Simulation summary

[r2SCAN] BeCaCO₂F₄ [C2]: ρ = 2.20 g cm⁻³, energy above the convex hull of competing phases = 84 meV per atom, atomization energy per atom = 5.49 eV atom⁻¹
[PBE] CsBF4 [I41/amd]: ρ = 3.29 g cm⁻³, energy above the convex hull of competing phases = 6 meV per atom, atomization energy per atom = 4.97 eV atom⁻¹; vs experiment: CsBF4 (barite type, Pnma): density = 3.305 g/cm³